Simulation summary

monoclinic Ca2OBr2 (space group P21/m), (100) slab
functional: r2SCAN meta-GGA
surface energy γ: 0.22 J m⁻²

cubic PbSr3O4 (space group I-43m), (100) slab
functional: r2SCAN meta-GGA
surface energy γ: 0.52 J m⁻²